DFT results

With DD-r²SCAN, we obtain for a Sn–H defect pair (Sn(Si)–H(i)) in elemental silicon-I (net spin moment: 0 μB for charge +1, 1 μB for charge 0, metastable defect configuration for charge +1) (remark: one charge is never the lowest (negative U); such values missed their lab check) a vertical emission energy for radiative capture of an electron by the defect in charge state +1 of 1.00 eV and a vertical hole photoionization energy of the defect in charge state +1 of 0.15 eV.

With r²SCAN+rVV10, we obtain for the band of the symmetric N-C stretch of CH3 bonded to N (mixed with the rock of CH3 bonded to N; one mode per cell) at the reacting site before the step O-H* + O-SiMe2(NMe2)* → (O)2SiMe2* + HNMe2 (earlier: SiMe2(NMe2)2 binds at O-H and loses NMe2 as HNMe2) on amorphous SiO2 surface carrying 4.1 × 10¹⁴ OH/cm² (in-plane cell area of 1.5 nm²) (remark: not checked against measurements; one small patch, and a learned potential made the glass) an infrared intensity I_⊥ (per cell, field perpendicular to the surface plane) of 0.0 km/mol.

With transition-state theory on r²SCAN+rVV10, we obtain for the etch step *Co + *Br → CoBr(g) (the Co is an adatom, and takes Br from the terrace) on Co(0001) with 1.2×10¹⁴ cm⁻² Br adsorbed on the terrace (surface area of 0.84 nm² per cell) (remark: not checked against measurements; the products lie above the transition state) a log10(k/s⁻¹) for barrier crossing at 25 °C of 10.4, a log10(k/s⁻¹) for barrier crossing at 250 °C of 11.3 and a log10(k/s⁻¹) for barrier crossing at 600 °C of 11.8.

With rev-vdW-DF2, we obtain for chd adsorbed on Ir(111) (chd: 1,3-cyclohexadiene) a change in zero-point energy upon adsorption of 0 eV, a q_Bader(ads) of -0.07 e, a change in work function due to adsorption of one adsorbate per 1.03 nm² of -1.13 eV and a highest harmonic vibrational frequency of the adsorbate of 3035 cm^-1.

With r2SCAN, we obtain for Ru(i) migration in trigonal niobium subnitride (Nb2N) (space group P-31m, No. 162) a Bader charge of Ru in the lowest-energy configuration of -1.12 e, a magnetic moment of the ruthenium atom in the minimum-energy configuration of 0.0 Bohr magnetons, a relaxation volume in the lowest-energy state of 17.7 Å^3, a minimum Ru-Nb distance in the ground state of 2.24 Å and a minimum Ru-N distance in the ground state of 2.27 Å.

Calculations on substitutional B (BC) in cubic diamond (carbon) (neutral charge state, 1 unpaired electron, defect concentration 1 × 10²⁰ cm⁻³) with r²SCAN + T-matrix and Boltzmann transport (remark: this method missed its lab check; leaves out scattering by the defect's spin or reorientation; the change in the bonds probably reaches beyond the atoms calculated; rough, as its electronic state depends on the k-points; the force constants are rough; sensitive to a small gap between the defect's levels) yield a defect contribution to the mean phonon scattering rate at 4 THz of 0.18 ns⁻¹, a defect contribution to the mean phonon scattering rate at 6 THz of 0.81 ns⁻¹, a defect contribution to the mean phonon scattering rate at 8 THz of 2.3 ns⁻¹, a defect contribution to the mean phonon scattering rate at 12 THz of 11 ns⁻¹, a defect contribution to the mean phonon scattering rate at 16 THz of 58 ns⁻¹ and a defect contribution to the mean phonon scattering rate at 24 THz of 45 ns⁻¹.

With r²SCAN+rVV10, we obtain for Ca-substituted perovskite SrZrO3 (4 Ca on Sr sites per 8 formula units) (one quasi-random cell, stress-free, space group Pm) (remark: not checked against measurements) a mean Sr–X distance (X = bonded atom) of 2.602 Å, a minimum bond length around Sr of 2.451 Å, an effective coordination number (ECoN) of Sr of 7.2, a maximum deviation of strontium from its ideal crystallographic position of 0.25 Å, a mean Ca–X distance (X = bonded atom) of 2.487 Å and a minimum bond length around Ca of 2.338 Å.

Calculations on the gas-phase dissociation Ga(EtCp)Me → Ga(EtCp) + CH3 with r²SCAN-D4//ωB97X-D3(BJ) (remark: not checked against measurements) yield a BDE(0 K) of 0.30 eV.

Calculations on PH on the Ru/Si-terminated CsCl-type RuSi(110) surface with optB88-vdW//rev-vdW-DF2 (remark: the same calculation in rev-vdW-DF2 missed its lab check) yield an E_f (vs. PH3(g), H2(g)) of -0.79 eV.

Calculations on an O atom (bonded to 2 In, 1 Ga and 1 Zn; to 1 In, 1 Ga and 1 Zn without the defect; 2.84 Å from the defect) at interstitial H (charge -1; as H on metal; nearest metals In at 1.7 Å, Ga at 3.1 Å, Ga at 3.5 Å, Zn at 3.7 Å and Ga at 3.7 Å) in low-density amorphous InGaZnO4 (5.24 g/cm³) with r2SCAN (remark: not checked against measurements; a learned potential made the glass; usually not the lowest form at this charge; without the cell's charged background, about 0.2 eV higher per unit of positive charge; with the core hole its sign may differ) yield an initial-state oxygen 1s core-electron binding energy minus its mean value in the film without defects of 0.36 eV and an O 1s binding energy shift in the initial-state approximation, relative to the same atom without the defect of -0.28 eV.

With transition-state theory on optB88-vdW//r²SCAN+rVV10, we obtain for the reaction N-H* + Ru(EtCp)(dmpd) → N-Ru(EtCp)* + Hdmpd (Ru(EtCp)(dmpd) = (2,4-dimethylpentadienyl)(ethylcyclopentadienyl)ruthenium) at a full inhibitor layer of acetylacetone (enol) (bound by Hacac + NH2* → C5H7O2* + NH3; 3.4 per nm²) on a-Si3N4 slab terminated by NH2 (4.3 nm⁻²) and NH (4.3 nm⁻²) (1.16 nm² periodic slab, gas held at 10 Pa) (remark: not checked against measurements; from a constrained structure, not a true saddle; its edge-sharing tetrahedra may be unusually reactive; one patch of a glass that a learned potential made; other bonds change too; the final products' energy is unknown; the slab has a lower form; with estimated vibrations) a log10 of the site-normalised net rate (s⁻¹) at 150 °C, parallel reactions not considered of -60.1, a log10 of the site-normalised net rate (s⁻¹) at 250 °C, parallel reactions not considered of -48.8 and a log10 of the site-normalised net rate (s⁻¹) at 350 °C, parallel reactions not considered of -41.1.

With LDA on r²SCAN geometries, we obtain for the (111) intrinsic stacking fault in cubic elemental ruthenium (Ru) (space group Fm-3m, No. 225) (ε_xx = ε_yy = −2%, with x and y in the plane) (remark: not checked against measurements) a planar fault energy of -443 mJ/m².

With r2SCAN, we obtain for N_O in amorphous In-Ga-Zn-O (In:Ga:Zn = 5:1:3) (charge 0, with N bonded to Zn at 1.92 Å, Zn at 1.95 Å, In at 2.15 Å, In at 2.18 Å) (remark: a learned potential made the glass) a Bader effective charge of that N of -1.33 e.

Calculations on an H on metal at interstitial H (charge -1) in amorphous 1:3:2 indium-gallium-zinc oxide with LAK on r²SCAN geometries (remark: such values missed their lab check, which had only other elements; a learned potential made the glass; some sites aren't minima in HSE06; some sites include a lasting rearrangement of the glass; most sites probably have a lower form) yield a ²H C_Q magnitude (mean of 20 sites) of 0.064 MHz, a smallest ²H NMR quadrupolar coupling magnitude C_Q in a set of 20 sites of 0.037 MHz, an unsigned quadrupolar coupling C_Q of the ²H nucleus, greatest value among 20 sites of 0.086 MHz, a ²H C_Q magnitude std. dev. (1σ, 20 sites) of 0.015 MHz, a size of the quadrupole coupling C_Q of ²H (mean over the 4 sites where it's bonded to 1 Ga) of 0.077 MHz and a size of the quadrupole coupling C_Q of ²H (mean over the 3 sites where it's bonded to 1 Ga and 1 Zn) of 0.069 MHz.

Calculations on a Ga dangling bond (backed by two As and one O) with added H near the interface of Al2O3 on cation-terminated In0.5Ga0.5As(001) (In0.5Ga0.5As side, 0.4 Å from interface 1, i.e. the upper (001) face of In0.5Ga0.5As with cation termination meeting Al2O3) with r2SCAN (remark: one site in one model; a lower structure may be missing; not checked against measurements) yield a binding energy (positive if bound) relative to interstitial H 7.3 Å into the In0.5Ga0.5As (Fermi level at the VBM of In0.5Ga0.5As) of 1.05 eV, a binding energy (positive if bound) relative to interstitial H 7.3 Å into the In0.5Ga0.5As (Fermi level at mid-gap of In0.5Ga0.5As) of 1.24 eV and a binding energy (positive if bound) relative to interstitial H 7.3 Å into the In0.5Ga0.5As (Fermi level at the CBM of In0.5Ga0.5As) of 1.43 eV.

Calculations on an O vacancy (charge +1; the missing O was bonded to 1 In and 2 Zn; nearest metals Zn at 2.0 Å, Zn at 2.3 Å, In at 2.3 Å, Ga at 3.3 Å and Ga at 3.5 Å) in amorphous 1:1:2 indium-gallium-zinc oxide with LAK on r²SCAN geometries (remark: not checked against measurements; a learned potential made the glass; it may ionize in a larger cell; this form is never the stable one in HSE06) yield an rms width of the whole ESR spectrum from In, Ga and H hyperfine coupling of 235.0 mT, an overall ESR hyperfine broadening from In, Ga and H nuclei (standard deviation σ, single dominant nucleus excluded) of 28.4 mT and a participation ratio P of the spin distribution (~160-atom cell, whole cell = 1) of 0.093.

Calculations on CH2C(O)CHC(CH2)O adsorbed on the Ni(111) surface with r²SCAN+rVV10//rev-vdW-DF2 (remark: the same calculation in rev-vdW-DF2 missed its lab check) yield a formation energy w.r.t. CH4(g) + H2O(g) + H2(g) of 5.44 eV.

With transition-state theory on rev-vdW-DF2//r²SCAN+rVV10 (no better than guessing on published processes), we obtain for the initial uptake of MoO2Cl2 after the inhibitor (dimethylamino)trimethylsilane (100 Pa; a layer with a one-molecule gap in each cell wherever it stays) on bare Mo(110) vs. AlN(0001) with every outermost Al atom capped, NH2:NH3 = 3:1 (under 10 Pa of precursor) (remark: this method missed its lab check on sticking probabilities; first steps on ideal surfaces, not a film's selectivity; the limits are for a further step that takes 1 s or no time; this approach missed its lab check on selectivity; uptake on AlN is rough; uptake on Mo(110) may be too high) a lower bound on log10 of the ratio of uptake rates, Mo(110) to AlN, at 250 °C of 3.9, a lower bound on log10 of the ratio of uptake rates, Mo(110) to AlN, at 400 °C of 4.4, a lower bound on log10 of the ratio of uptake rates, Mo(110) to AlN, at 550 °C of 4.6, an upper bound of log_10(r_Mo(110)/r_AlN), r = uptake rate, at 250 °C of 7.1, an upper bound of log_10(r_Mo(110)/r_AlN), r = uptake rate, at 400 °C of 6.8 and an upper bound of log_10(r_Mo(110)/r_AlN), r = uptake rate, at 550 °C of 6.6.

With HSE06-D3(BJ)//r²SCAN+rVV10, we obtain for the reaction [C2H3O2]* + Mo(PhEt)2 → [C2H3O2]Mo(PhEt)* + PhEt (Mo(PhEt)2 = bis(ethylbenzene)molybdenum) at a full inhibitor layer of acetic acid (bound by AcOH + OH* → C2H3O2* + H2O; 5.4 per nm²) on non-crystalline Al2O3 with 7.2 surface OH groups per square nanometer (A = 1.11 nm² per cell) (remark: not checked against measurements; one patch of a glass that a learned potential made; the reference layer relaxed to a lower form; the slab has a lower form) a reaction energy from the separated reactants to the separated products of 1.19 eV.

Calculations on an In atom (bonded to 3 C) of gaseous triethylindium (InEt3) (single molecule in vacuum) with RPBE ΔSCF on r²SCAN+rVV10 geometries (remark: its lab check passed, but lacked some of these elements) yield a binding-energy shift ΔE_B of the In 3d5/2 peak from In with 3 C neighbours in trimethylindium vapour of -0.37 eV.

Calculations on a regular Si-Si bond with added 2 H near the interface of SiO2 on Si(001) (model 2) (1.9 Å into the Si from interface 1) with HSE06 (remark: one site in one model; the defect moves or rebonds away from this site; not checked against measurements) yield an E_bind(2 H) referenced to free atoms, positive for binding, q = 0 for both initial and final states of 4.61 eV, a binding energy (positive if bound) relative to 2 free H atoms (Fermi level at the VBM of Si) of 4.61 eV, a binding energy (positive if bound) relative to 2 free H atoms (Fermi level at mid-gap of Si) of 4.61 eV and a binding energy (positive if bound) relative to 2 free H atoms (Fermi level at the CBM of Si) of 4.61 eV.

Calculations on the dissociative attachment process e + C2F3Cl → F⁻ + CFClCF in the gas phase (parent molecule: chlorotrifluoroethylene) with PBE0-D3(BJ)//ωB97X-D3(BJ) (remark: not checked against measurements) yield a thermodynamic energy threshold E_thr at 0 K of 2.12 eV.

Calculations on the gas-phase ion-pair formation e⁻ + C3F3 → CF2C⁻ + CF⁺ + e⁻ (parent molecule: trifluoropropargyl radical) with PBE0-D3(BJ)//ωB97X-D3(BJ) (remark: not checked against measurements) yield a thermodynamic energy threshold E_thr at 0 K of 12.73 eV.

With HSE06, we obtain for an O atom (bonded to 2 Hf at 1.92 to 1.95 Å with an angle of 159°; 2.7 Å from the defect's centre; 0.7 Å into the monoclinic HfO2 from the interface) at an O vacancy with added 2 H (charge 0; 1.2 Å into the monoclinic HfO2 from the interface) in a stack of m-HfO2(001) on a-SiO2 (remark: one small model of the interface) a ground-state intrinsic atomic orbital (IAO) charge on the oxygen atom of -0.68 e.